Relaxed structures from a DFT study of these cases:
- MoO2Cl2 adsorbed on a full inhibitor layer of benzaldehyde (bound by benzaldehyde → benzaldehyde*; 2.2 per nm²) on bare TiN(100)
- the reaction MoO2Cl2 → MoO2Cl* + Cl* at a full inhibitor layer of benzaldehyde (bound by benzaldehyde → benzaldehyde*; 2.2 per nm²) on bare TiN(100)
- MoO2Cl2 adsorbed on a full inhibitor layer of benzaldehyde (bound by benzaldehyde → benzaldehyde*; 2.2 per nm²), less one molecule per cell, on bare TiN(100)
- the reaction MoO2Cl2 → MoO2Cl* + Cl* at a full inhibitor layer of benzaldehyde (bound by benzaldehyde → benzaldehyde*; 2.2 per nm²), less one molecule per cell, on bare TiN(100)

They can include metastable forms and reference structures, such as a clean host or a free molecule. Learned potentials proposed many of the starting structures, and made any amorphous part.

A slab (C21Cl2H18MoN80O5Ti80, net moment 0.4 μB), relaxed in r2SCAN+rVV10 with the first 80 atoms held:
207
Lattice="13.3585 0 0 0 13.3585 0 0 0 25" pbc="T T F"
N 0 0 6
N 6.679 0 6
Ti 4.676 0.668 6
Ti 11.355 0.668 6
N 2.672 1.336 6
N 9.351 1.336 6
Ti 0.668 2.004 6
Ti 7.347 2.004 6
N 5.343 2.672 6
N 12.023 2.672 6
Ti 3.34 3.34 6
Ti 10.019 3.34 6
N 1.336 4.008 6
N 8.015 4.008 6
Ti 6.011 4.676 6
Ti 12.691 4.676 6
N 4.008 5.343 6
N 10.687 5.343 6
Ti 2.004 6.011 6
Ti 8.683 6.011 6
N 0 6.679 6
N 6.679 6.679 6
Ti 4.676 7.347 6
Ti 11.355 7.347 6
N 2.672 8.015 6
N 9.351 8.015 6
Ti 0.668 8.683 6
Ti 7.347 8.683 6
N 5.343 9.351 6
N 12.023 9.351 6
Ti 3.34 10.019 6
Ti 10.019 10.019 6
N 1.336 10.687 6
N 8.015 10.687 6
Ti 6.011 11.355 6
Ti 12.691 11.355 6
N 4.008 12.023 6
N 10.687 12.023 6
Ti 2.004 12.691 6
Ti 8.683 12.691 6
Ti 0 0 8.112
Ti 6.679 0 8.112
N 4.676 0.668 8.112
N 11.355 0.668 8.112
Ti 2.672 1.336 8.112
Ti 9.351 1.336 8.112
N 0.668 2.004 8.112
N 7.347 2.004 8.112
Ti 5.343 2.672 8.112
Ti 12.023 2.672 8.112
N 3.34 3.34 8.112
N 10.019 3.34 8.112
Ti 1.336 4.008 8.112
Ti 8.015 4.008 8.112
N 6.011 4.676 8.112
N 12.691 4.676 8.112
Ti 4.008 5.343 8.112
Ti 10.687 5.343 8.112
N 2.004 6.011 8.112
N 8.683 6.011 8.112
Ti 0 6.679 8.112
Ti 6.679 6.679 8.112
N 4.676 7.347 8.112
N 11.355 7.347 8.112
Ti 2.672 8.015 8.112
Ti 9.351 8.015 8.112
N 0.668 8.683 8.112
N 7.347 8.683 8.112
Ti 5.343 9.351 8.112
Ti 12.023 9.351 8.112
N 3.34 10.019 8.112
N 10.019 10.019 8.112
Ti 1.336 10.687 8.112
Ti 8.015 10.687 8.112
N 6.011 11.355 8.112
N 12.691 11.355 8.112
Ti 4.008 12.023 8.112
Ti 10.687 12.023 8.112
N 2.004 12.691 8.112
N 8.683 12.691 8.112
Ti 4.668 0.663 10.241
Ti 11.343 0.664 10.227
N 9.354 1.338 10.24
Ti 7.362 2.007 10.196
N 5.338 2.672 10.249
Ti 3.32 3.331 10.228
Ti 10.04 3.344 10.227
N 8.02 4.007 10.247
Ti 6.016 4.675 10.225
Ti 12.673 4.653 10.233
N 4.006 5.346 10.237
Ti 1.986 5.987 10.215
Ti 8.698 5.99 10.206
N 6.682 6.678 10.232
Ti 11.347 7.321 10.227
Ti 4.673 7.365 10.216
N 2.666 8.018 10.246
N 9.352 8.015 10.238
Ti 0.668 8.712 10.225
Ti 7.344 8.685 10.223
N 12.023 9.338 10.244
N 5.341 9.358 10.238
Ti 10.046 10.037 10.208
Ti 3.342 10.051 10.231
N 8.015 10.688 10.232
Ti 12.69 11.343 10.23
Ti 5.992 11.366 10.225
Ti 2.031 12.678 10.243
Ti 8.696 12.688 10.22
N 0.007 13.356 10.244
N 6.683 0.003 10.253
N 2.67 1.333 10.274
Ti 0.666 2.026 10.291
N 12.019 2.658 10.256
N 1.328 4.01 10.272
N 10.686 5.338 10.273
N 13.352 6.681 10.252
N 1.339 10.69 10.267
N 4.014 12.027 10.276
N 10.69 12.023 10.263
N 7.346 2.004 12.24
Ti 4.025 5.364 12.224
Ti 6.669 6.696 12.218
Ti 13.33 6.701 12.239
Ti 2.671 8.015 12.234
Ti 9.359 8.011 12.226
Ti 8.022 10.678 12.215
Ti 13.332 13.257 12.217
Ti 6.695 0.028 12.3
N 11.348 0.637 12.339
N 4.691 0.683 12.348
Ti 9.335 1.334 12.292
Ti 5.372 2.683 12.262
N 10.024 3.308 12.251
N 3.37 3.366 12.341
Ti 7.973 3.989 12.342
N 12.647 4.71 12.314
N 2.019 6.068 12.328
N 8.664 6.052 12.259
N 0.668 8.668 12.347
Ti 5.341 9.333 12.266
Ti 12.023 9.355 12.285
N 3.354 10.003 12.339
N 10.009 9.999 12.282
N 12.679 11.337 12.325
N 6.052 11.353 12.323
N 2.006 12.688 12.313
N 8.678 12.68 12.311
Ti 2.7 1.339 12.378
N 0.649 1.931 12.374
N 6.011 4.698 12.37
N 11.331 7.324 12.352
N 4.672 7.352 12.362
N 7.36 8.683 12.362
Ti 1.371 10.664 12.435
Ti 12.027 2.658 12.511
Ti 1.36 4.069 12.498
Ti 10.649 5.308 12.547
Ti 4.059 12.03 12.46
Ti 10.666 12.02 12.46
Mo 0.706 2.605 14.343
O 12.201 2.574 14.417
O 10.08 4.97 14.352
H 6.191 10.11 14.447
O 10.467 11.804 14.381
O 4.201 11.935 14.413
O 1.283 4.298 14.495
C 8.8 4.625 14.564
H 12.325 10.208 14.649
C 9.064 2.118 14.801
C 8.285 3.338 14.793
H 8.126 5.458 14.796
H 6.915 7.77 14.809
Cl 1.271 10.754 14.788
C 7.031 0.748 14.886
C 8.439 0.885 14.881
Cl 2.513 1.164 14.941
H 10.142 2.196 14.897
H 9.068 0.006 14.959
C 6.268 1.934 15.047
C 6.861 3.176 15.006
C 5.582 9.429 15.039
C 11.708 9.368 14.956
C 9.789 10.882 15.013
H 0.012 8.031 15.106
H 6.57 13.142 15.083
H 5.202 1.856 15.243
H 6.259 4.065 15.161
C 6.005 8.127 15.285
C 12.305 8.153 15.284
C 10.351 9.613 15.281
H 8.785 11.132 15.379
C 3.971 11.28 15.477
C 4.456 9.953 15.714
C 11.56 7.134 15.863
C 9.609 8.57 15.885
H 12.012 6.176 16.087
C 5.304 7.307 16.161
C 10.207 7.355 16.156
H 8.575 8.749 16.164
H 3.365 11.759 16.248
H 5.635 6.292 16.345
H 9.629 6.562 16.615
C 3.784 9.124 16.635
C 4.19 7.819 16.836
H 2.912 9.512 17.149
H 3.642 7.187 17.525
